Compound, Space group, Case, Theory, Remark, Energy of formation [eV]
PtNiCuAl3, P3m1, "neutral Al vacancy (next to 6 Al, 3 Cu, 2 Ni and 3 Pt), 36-atom cell, from the pure elements", r2SCAN-L, doubtful: it includes the strain energy of another functional's geometry, 0.8